## Ni_Ti at the TiSi(111)/Si(001) interface, 0.56×10¹⁴/cm²
r2SCAN results
remark: another sort of site lies lower; an idealized interface; this method failed its lab check
ΔE$_{seg}$ (TiSi bulk → interface): -0.94 eV
ΔΦ$_{Bn}$ (doped − undoped): 0.02 eV

## Al0.625Ga0.375As0.0625Sb0.9375/GaSb on GaSb(001)
HSE06 + SOC results
CBO (GaSb relative to Al$_{0.625}$Ga$_{0.375}$As$_{0.0625}$Sb$_{0.9375}$): -0.424 eV
VBO (Al$_{0.625}$Ga$_{0.375}$As$_{0.0625}$Sb$_{0.9375}$ relative to GaSb): -0.317 eV
calculated E$_{g}$(Al$_{0.625}$Ga$_{0.375}$As$_{0.0625}$Sb$_{0.9375}$): 1.330 eV
calculated E$_{g}$(GaSb): 0.589 eV

## Zr$_{5}$Si$_{3}$/Si(111) Schottky junction, with segregated B
r2SCAN results
interface energy: 0.59 J m⁻²

## HfW$_{2}$/4H-SiC(0001) Schottky junction
r2SCAN with HSE06 band edges results
remark: this method failed its lab check
electron barrier height: 1.12 eV
hole barrier height: 2.02 eV

## Ge(110) deposited on LiO(10-10)
r2SCAN+rVV10 with HSE06 band edges results
VBO (Ge relative to LiO): 1.80 eV
CBO (Ge relative to LiO): -1.89 eV

## P-3m1 TiTe2(0001) on P-3m1 MgBe2N2(0001)
r2SCAN+rVV10 results
remark: this method failed a lab check: work of separation
work of separation (WoS): 0.37 J m⁻²

## SiGe (25% Ge)/SiSn (6.25% Sn) heterojunction, pseudomorphic on Si(001)
HSE06 + SOC results
CBO (Si$_{0.9375}$Sn$_{0.0625}$ relative to Si$_{0.75}$Ge$_{0.25}$): -0.099 eV
VBO (Si$_{0.75}$Ge$_{0.25}$ relative to Si$_{0.9375}$Sn$_{0.0625}$): 0.009 eV
calculated E$_{g}$(Si$_{0.75}$Ge$_{0.25}$): 0.935 eV
calculated E$_{g}$(Si$_{0.9375}$Sn$_{0.0625}$): 0.846 eV

## SiC(111)B (F-43m)/Li$_{2}$O(111)
r2SCAN+rVV10 results
work of separation (WoS): 2.06 J m⁻²
shortest film–substrate distance: 1.66 Å
interface dipole barrier: 2.76 eV

## In$_{0.9375}$Ga$_{0.0625}$P$_{0.5625}$Sb$_{0.4375}$/Al$_{0.3125}$Ga$_{0.6875}$As$_{0.0625}$Sb$_{0.9375}$ heterojunction, pseudomorphic on GaSb(001)
HSE06 + SOC results
CBO (Al$_{0.3125}$Ga$_{0.6875}$As$_{0.0625}$Sb$_{0.9375}$ relative to In$_{0.9375}$Ga$_{0.0625}$P$_{0.5625}$Sb$_{0.4375}$): 0.625 eV
VBO (In$_{0.9375}$Ga$_{0.0625}$P$_{0.5625}$Sb$_{0.4375}$ relative to Al$_{0.3125}$Ga$_{0.6875}$As$_{0.0625}$Sb$_{0.9375}$): -0.222 eV
calculated E$_{g}$(In$_{0.9375}$Ga$_{0.0625}$P$_{0.5625}$Sb$_{0.4375}$): 0.542 eV
calculated E$_{g}$(Al$_{0.3125}$Ga$_{0.6875}$As$_{0.0625}$Sb$_{0.9375}$): 0.944 eV

## R-3m Bi2Te3(0001) on Pmc21 AlGaN2(100) [wurtzite (11-20)]
r2SCAN+rVV10 results
work of separation (WoS): 0.45 J m⁻²
shortest film–substrate distance: 2.88 Å
interface dipole barrier: -0.50 eV

## crystalline PtTa in contact with HfO$_{2}$
r2SCAN results
remark: a learned potential made the glass; this method failed its lab check
effective workfunction Φ$_{eff}$: 4.242 eV

## W/AlP(001) Schottky junction
r2SCAN with HSE06 band edges results
remark: this method failed a lab check: a barrier's change between two contacts on one III–V crystal; this method failed a lab check: a barrier's change between two nitrides or other such compounds on Si or Ge
electron barrier height: 0.58 eV
hole barrier height: 1.68 eV

## NaSbO$_{3}$/LaAl$_{0.5}$Sc$_{0.5}$O$_{3}$ heterojunction, pseudomorphic on NaSbO$_{3}$(001)
a dielectric-dependent hybrid + SOC results
VBO (NaSbO$_{3}$ relative to LaAl$_{0.5}$Sc$_{0.5}$O$_{3}$): -0.871 eV
calculated E$_{g}$(NaSbO$_{3}$): 3.815 eV
calculated E$_{g}$(LaAl$_{0.5}$Sc$_{0.5}$O$_{3}$): 5.647 eV

## Ti$_{2}$AlN(0001)/ZnSiO$_{3}$(100)
r2SCAN+rVV10 results
remark: this method failed a lab check: work of separation
work of separation (WoS): 2.28 J m⁻²

## Ag(001) bonded to B-type pentoxide-type Ta$_{2}$O$_{5}$(110)
r2SCAN+rVV10 results
remark: this method failed a lab check: a work of adhesion's change between two substrates
interfacial cleavage energy: 0.81 J m⁻²
work of adhesion (limited to the metal's work of cohesion): 0.81 J m⁻²
Young–Dupré contact angle: 112 deg

## ThGe(100) deposited on Ag$_{2}$O(100)
r2SCAN+rVV10 with HSE06 band edges results
remark: this method failed a lab check: a barrier's change between two metals on one substrate
electron barrier height: 0.03 eV
hole barrier height: 1.00 eV